DFT results

Compound	Case	Functional	Mixing enthalpy ΔH_mix with respect to Ta2PdS6 and Nb2PdS6 in the same 2D structure [meV/atom]
TaNbPdS6	sheet	SevenNet-0 (machine-learned potential)	-1.126